rhombohedral PtAgF6 in R-3, sulfur on the fluorine site, 1 in 24 / DFT-HSE06 / density of states N(E) averaged over approximately E_F ± 0.4 eV 0.399 states/eV per atom
GaSn2Bi in I-42d / DFT (LDA) / density of states N(E) averaged over approximately E_F ± 0.4 eV 0.186 states/eV per atom
tetragonal Ca2Rh3AlSi4 in P-4m2, neutral rhodium on the calcium site, 30-atom cell / DFT-HSE06 / density of states N(E) averaged over approximately E_F ± 0.4 eV 0.361 states/eV per atom
monoclinic Hf2Zr6SiCN4 in C2 / DFT (LDA) / density of states N(E) averaged over approximately E_F ± 0.4 eV 0.533 states/eV per atom
beta1-Cu3Al in Fm-3m, cadmium on the aluminum site, 25% Cd / DFT (LDA) (remark: doubtful: the k-mesh, or the interpolation on it, may be too coarse) / density of states N(E) averaged over approximately E_F ± 0.4 eV 0.296 states/eV per atom
triclinic ordered Zr0.5Ti0.5Se1.25Te0.75 in P1 / HSE06+D3(BJ) / density of states N(E) averaged over approximately E_F ± 0.4 eV 0.198 states/eV per atom
tetragonal TiAl2 in I4_1/amd, tin on the titanium site, 1 in 8 / r²SCAN+SOC / density of states N(E) averaged over approximately E_F ± 0.4 eV 0.489 states/eV per atom
hexagonal Au2SnBi in P-6m2, lead on the bismuth site, 1 in 8 / DFT-HSE06 / density of states N(E) averaged over approximately E_F ± 0.4 eV 0.364 states/eV per atom
tetragonal Ca2RhPd3Ge4 in P-4m2, neutral rhodium self-interstitial, 40-atom cell / HSE12 / density of states N(E) averaged over approximately E_F ± 0.4 eV 0.321 states/eV per atom
cubic Ba4SrSn3O12 in Im-3m, neutral strontium on the barium site, 40-atom cell / HSE12s / density of states N(E) averaged over approximately E_F ± 0.4 eV 0.708 states/eV per atom
orthorhombic Sc5Fe2Cu in Fmmm, lithium on the copper site, 1 in 4 / DFT-HSE06 / density of states N(E) averaged over approximately E_F ± 0.4 eV 0.648 states/eV per atom
monoclinic TiPd7 in C2/m, gold on the palladium site (next to 12 Pd), 1 in 28 / DFT-HSE06 / density of states N(E) averaged over approximately E_F ± 0.4 eV 0.473 states/eV per atom